Calculated properties

Within DFT (r2SCAN), La2NiPdSb2 (P-6m2) is found to have a density of 7.67 g/cm³. La2Ir3PdSb4 (P-4m2) was studied in DFT (r2SCAN), where its density equals 10.8 g/cm³. BaCaMnS3 (Cmcm, no. 63) was studied in r2SCAN+rVV10 (remark: elastically unstable), where its density equals 3.70 g/cm³. Ca2Au4ZnSn3 (P-4m2, no. 115) was studied in DFT (r2SCAN), where its density equals 9.30 g/cm³. La5Zn2Si (I4/mcm, no. 140) was studied in DFT (r2SCAN), where its density equals 6.21 g/cm³. Sr2PdAu3Sb4 (P-4m2) was studied in r2SCAN+rVV10, where its density equals 9.08 g/cm³. Within DFT (r2SCAN), Hf2CoIr (P4/mmm, no. 123) is found to have a density of 15.1 g/cm³. Within r2SCAN+rVV10, Ba2Ni (C2/m, no. 12) (remark: elastically unstable) is found to have a density of 4.25 g/cm³. AgTiVO5 (C2/c) was studied in DFT (r2SCAN), where its density equals 4.73 g/cm³. Within r2SCAN+U+rVV10, Rb3Ti2Cl9 (Cmc2_1, no. 36) is found to have a density of 2.96 g/cm³. Within DFT (r2SCAN), Ba2Pt3CuSn4 (P-4m2, no. 115) is found to have a density of 9.63 g/cm³. InAlP2Se8 (P222, no. 16) was studied in r2SCAN+rVV10 (remark: elastically unstable), where its density equals 3.86 g/cm³.